Calculated properties

Formula & Space group & Case & Theory & Remark & Result \\
\hline
LaPtP & P$\bar{6}$m2 & - & r2SCAN meta-GGA & - & mass per unit volume 9.517 g/cm3; average nearest-neighbour interatomic distance 2.692 angstrom; cell length a 4.230 angstrom; length of lattice vector c 4.110 angstrom; average of the 12 shortest interatomic distances from the La site 3.192 angstrom \\
Ba$_2$LaTaO$_6$ & C2/m & - & AM05 & - & E$_f$ -3.21 eV per atom \\
MgY$_2$ScN & P4/mmm & - & GGA-PBEsol & - & E$_f$ -0.82 eV per atom \\
VSn$_3$S$_5$Se$_3$ & Pm & - & r²SCAN+rVV10 & - & lowest zone-centre optic mode frequency (negative when imaginary) -140.6 cm⁻¹ \\
Ca$_2$CoPt$_3$ & C2/m & - & HSE06 hybrid DFT & - & net magnetization 0.00 μ_B/atom \\
Ba$_2$CaS$_3$ & Immm & constrained to the Ba$_2$SrS$_3$ lattice & GLLB-SC & - & calculated E$_g$ (direct) 4.695 eV \\
ordered CdS$_{0.5}$Te$_{0.5}$ & R$\bar{3}$m & P = 2 GPa & rVV10 & - & electronic density of states near the Fermi level (within about 0.2 eV) 0.270 states/eV per atom; average v$_F$ 4.991 10⁵ m/s \\
CaTiGa & P4/nmm & - & WC & - & calculated bandgap energy 0.00 eV \\
Mg3ZnO4 & Pm & - & r²SCAN+D3(BJ)-ATM & - & calculated bandgap energy 3.22 eV \\
W$_2$Ta$_2$Si$_7$Ge & I4mm & - & optB88-vdW & - & average volume per atom 14.6 Å^3/atom \\
Zn$_4$HgSTe$_4$ & R3m & - & r2SCAN meta-GGA & doubtful: the gap is so narrow that the bands may be inverted & electron effective mass 0.08 m_0 \\
ZnTa2Se6 & P42/mnm & - & r2SCAN meta-GGA & - & electronic density of states near the Fermi level (within about 0.4 eV) 0.262 states/eV per atom \\